DFT results

La$_{2}$OSe$_{2}$ (P2$_{1}$/c), +1.6% biaxial strain in the (001) plane, other dimensions held | PET-MAD-S 1.6 (machine-learned potential) | strain energy per atom: 5.611 meV atom⁻¹ | average in-plane normal stress (+ tensile, − compressive): 2.206 GPa
Ge2Sn3SiN8 (Pm), +1.5% biaxial strain in the (100) plane | r2SCAN meta-GGA | strain energy per atom: 5.101 meV atom⁻¹ | average in-plane normal stress (+ tensile, − compressive): 4.062 GPa